DFT results

rev-vdW-DF2 predicts that solid Fe(C7H3N2)(C5H5) (C7H3N2 has SMILES N#CC1=CC=CC1=C=[N-]) (crystalline molecular solid, P21/m symmetry, primitive-cell Z = 2) has an average Fe–C bond length of 2.037 angstrom, a nearest N–H distance between neighboring molecules of 2.49 angstrom, a nearest C–H distance between neighboring molecules of 2.83 angstrom, a nearest N–C distance between neighboring molecules of 3.38 angstrom and a nearest Fe–N distance between neighboring molecules of 3.99 angstrom.
LAK ΔSCF on r2SCAN geometries gives an In atom (with a share of the trapped electrons; neighbours O at 2.03, 2.16 and 2.19 Å; nearest metal Zn at 2.69 Å; 1.64 Å from the defect) at an O vacancy with one H 3.5 Å away (charge -1; as H on metal; the missing O was bonded to 2 In and 1 Zn; the metals nearest to the vacant site are In at 1.6 Å, Zn at 1.7 Å, Zn at 1.8 Å, In at 3.6 Å and Zn at 4.0 Å) in amorphous In-Ga-Zn oxide (In:Ga:Zn = 2:1:2) (remark: not checked against measurements; a learned potential made the glass; metals trap two of the electrons, and in HSE06 such forms are almost never as stable as charge +1; without the cell's charged background, about 0.2 eV higher per unit of positive charge) a ΔBE(In 3d) relative to the In mean in the defect-free film of 0.04 eV.
HSE06 hybrid DFT predicts that a Rh_Hf center in monoclinic HfO2 (P21/c) (charge 0, spin 1/2, about C1 symmetry, nucleus: O with 1 Rh at 2.09 Å and 3 Hf at 2.17 to 2.27 Å, 2.09 Å from the atom with the most spin) has an a_iso(¹⁷O) of -13.7 MHz, an A_dip(¹⁷O) (A∥ = A_iso + 2A_dip) of -8.61 MHz, a ¹⁷O quadrupolar coupling constant CQ of -4.10 MHz, an asymmetry parameter η of 0.29, a spin-up minus spin-down electron count in the atom's Voronoi cell of 0.047 electrons and a spin-up minus spin-down s occupation in the atom's PAW sphere of 0.002 electrons.
RPBE//r2SCAN+rVV10 gives the reaction Mn* + NbF5(g) → [1 Nb in Mn's place, with 3 F adsorbed]* + MnF2(g) at a top Mn atom (originally bonded to 5 O) on clean (100) surface of MnO (A = 1.35 nm² per surface cell) (remark: not checked against measurements) an energy of reaction for the conversion of 0.03 eV.
LAK with a full core hole on r2SCAN geometries predicts that an O atom (neighbours Ga at 1.80 Å (which has 4 O), In at 2.03 Å (5 O)) in amorphous In-Ga-Zn oxide (In:Ga:Zn = 1:4:1) (defect-free, quenched sample 2, 1 eV broadening, energy scale calibrated to ZnO's measured peak) (remark: not checked against measurements; a learned potential made the glass) has an O K-edge XANES peak height (absolute cross section, peak 1 of 2) of 0.99 Mb and a X-ray absorption cross-section σ at the 2nd of 2 O K-edge peaks of 0.58 Mb.
rev-vdW-DF2 gives the band of the rock of CH3 bonded to N (mixed with the antisymmetric deformation of CH3 bonded to N; the highest in wavenumber of 3 such; 3 modes per cell) at the reacting site after the step O-H* + Hf(NMe2)4 → O-Hf(NMe2)3* + HNMe2 on Si0.5Ge0.5(100), with OH on each dimer's Si and H on its Ge, on alternate sides of the row (A_cell = 1.2 nm²) (remark: not checked against measurements; one random arrangement of the alloy; the product may have lower forms) an IIR per cell (E ⊥ surface) of 10 km/mol.
PBEsol on HSE06 geometries gives Au on Si's site next to interstitial Li in diamond cubic Si (Fd-3m) (charge 0, spin 1, about C3v symmetry, nucleus: Si with 4 Si at 2.33 to 2.35 Å, 6.11 Å from the atom with the most spin, mean of 3 alike) (remark: the ground state is unsure) a spin-up minus spin-down electron count in the atom's Voronoi cell of 0.022 electrons.
r2SCAN meta-GGA gives a Sb_Zr center in monoclinic ZrO2 (P21/c) (total magnetic moment 1 μB for q = 0 and 0 μB for q = -1) (remark: one charge is never the lowest (negative U); such values missed their lab check) a PL band width W(0 K) for electron capture by the 0 state of 0.54 eV.
r2SCAN+rVV10 gives 1L CuAlP2S6 (CuInP2S6 prototype) (uniform polarization reversal at fixed lattice, starting with the dipole pointing up, s is the path length over all atoms) (remark: not checked against measurements) an E − E_start at s = 0.26 Å of 24.0 meV per 10-atom cell, an E − E_start at s = 0.52 Å of 70.4 meV per 10-atom cell, an E − E_start at s = 0.78 Å of 120.5 meV per 10-atom cell, an E − E_start at s = 1.02 Å of 155.0 meV per 10-atom cell and an E − E_start at s = 1.3 Å of 166.3 meV per 10-atom cell.
r2SCAN with semicore states predicts that a Ga atom (bonded to 4 O at 1.82 to 1.88 Å) (the lower in coupling of 2 such) in amorphous In-Ga oxide (In:Ga = 1:2) (defect-free, quenched sample 5) (remark: such values missed their lab check; a learned potential made the glass) has a ⁷¹Ga NMR quadrupolar coupling parameter C_Q of -14.6 MHz.
r2SCAN meta-GGA gives the Co-Co pair (Co on Cu's site) in Cu (Fm-3m) (108-site cell, d = 4.38 Å (sites 4.37 Å apart), 2 host neighbours in common, FM-aligned moments) a change in relaxation volume upon pair formation of -0.1 Å3, a largest displacement among the host lattice atoms of 0.01 angstrom, a Co Bader charge of 0.20 e, a d_min(Co-Cu) of 2.53 angstrom and an offset Δr(Co) from the lattice site of 0.00 angstrom.
r2SCAN with a full core hole gives an O atom (neighbours Zn at 1.99 Å (which has 3 O), Zn at 2.01 Å (4 O), In at 2.14 Å (5 O), In at 2.19 Å (6 O); 3.48 Å from the defect) at an O vacancy (charge +2; the missing O was bonded to 2 In and 1 Zn; nearest metals In at 2.1 Å, Zn at 2.2 Å, In at 2.3 Å, Zn at 2.6 Å and Zn at 3.2 Å) in amorphous ternary oxide containing indium and zinc in a mole ratio of 1 to 2 (1 eV broadening, energies calibrated against the measured ZnO peak) (remark: not checked against measurements; a learned potential made the glass) an O K-edge XANES peak height (absolute cross section, peak 1 of 3) of 0.93 Mb, a X-ray absorption cross-section σ at the 2nd of 3 O K-edge peaks of 0.73 Mb and an O K-edge NEXAFS cross section at the 3rd of 3 maxima of 0.60 Mb.